Computed values

Cl at the coincidence interface of Cu(111) with Ti(0001), one solute atom per 0.66 nm², matched at 4:3 surface cells, rotated by 30°, Ti strained by -0.6% and -0.6%; DFT-r2SCAN (remark: this method missed its lab check; an idealized interface, with no sites tried inside the Ti; a lower, rearranged form isn't counted; the conductor would break within itself first); solute-induced change in the work of separation per solute atom in the Rice-Wang model, solute on the Cu side after fracture (negative = embrittling): -2.47 eV; ΔW_sep per unit area, solute staying with the Cu slab on separation: -0.60 J m-2
oxygen impurity at the (11-23)[1-100] symmetric tilt boundary in hexagonal close-packed ruthenium, solute concentration at the boundary of 1 atom/0.83 nm²; RPBE (remark: only its sign in r2SCAN was checked against measurements); free-surface minus interface segregation energy per solute atom (Rice-Wang, negative = embrittling), with the solute at its as-cleaved surface site: -2.63 eV
Cu at the Σ5 (001) twist boundary in body-centred cubic Mo, solute concentration at the boundary of 1 atom/0.99 nm²; RPBE (remark: only its sign in r2SCAN was checked against measurements); free-surface minus interface segregation energy per solute atom (Rice-Wang, negative = embrittling), with the solute at its as-cleaved surface site: -0.58 eV
Cl at the Σ5 (310)[001] symmetric tilt grain boundary in fcc Rh, one solute atom per 0.91 nm²; DFT-PBEsol (remark: only its sign in r2SCAN was checked against measurements); free-surface minus interface segregation energy per solute atom (Rice-Wang, negative = embrittling), with the solute at its as-cleaved surface site: -3.62 eV
interstitial C at the (110) twin boundary in MnP-type NiSi, one solute atom per 0.68 nm²; RPBE (remark: not checked against measurements; the fracture surfaces are metastable); Rice-Wang change in work of separation per solute atom, solute at its most stable site on either fracture surface (negative if embrittling): -0.93 eV
W→Al substitution (W in place of Al) at the Σ3 (111)[1-10] symmetric tilt GB in CsCl-structure NiAl, solute concentration at the boundary of 1 atom/0.57 nm²; DFT-PBEsol (remark: not checked against measurements); Rice-Wang change in work of separation per solute atom, solute at its most stable site on either fracture surface (negative if embrittling): 0.08 eV
Ru(0001)/β-Si3N4(0001) CSL heterointerface containing Zr, one impurity atom per 1.58 nm², near-coincidence match of 25:3 surface cells, in-plane rotation 30°, misfit accommodated by straining Si3N4 2.6% and 2.6%; RPBE (remark: the same calculation in r2SCAN missed its lab check; an idealized interface, with no sites tried inside the Si3N4); solute-induced change in the work of separation per solute atom in the Rice-Wang model, solute on the Ru side after fracture (negative = embrittling): 0.65 eV
Zr segregated at the Σ3 (111)[1-10] symmetric tilt grain boundary in fcc Cu, solute concentration at the boundary of 1 atom/0.66 nm²; DFT-r2SCAN (remark: only its sign was checked against measurements); Rice-Wang change in work of separation per solute atom, solute at its most stable site on either fracture surface (negative if embrittling): -0.42 eV; solute-induced change in work of separation, with the solute at its most stable site on either fracture surface: -0.10 J m-2